Computed values

When gaseous Mo(CO)4(py)⁻ (doublet, anion of: tetracarbonyl(pyridine)molybdenum) is calculated with ωB97X-D3(BJ), the charge on the Mo atom from Hirshfeld population analysis (HPA) is 0.13 e, the least positive net Hirshfeld charge on one coordinated CO is -0.31 e, the maximum Hirshfeld ligand charge q_max(CO) is -0.28 e, the Hirshfeld group charge of pyridine is 0.03 e, the Hirshfeld atomic spin population of molybdenum is 0.34 and the minimum Hirshfeld spin population on a single CO ligand is -0.03.